Calculated properties

| Formula | Symmetry | System | Theory | Theoretical lowest direct bandgap [eV] | Strain energy Es [meV atom⁻¹] | Stress along the uniaxial loading direction (positive for tension) [GPa] |
|---|---|---|---|---|---|---|
| Al8P4As3Sb | P3m1, trigonal | uniaxial strain ε = -0.75% along [11-20] | HSE | 1.155 | 0.489 | -0.922 |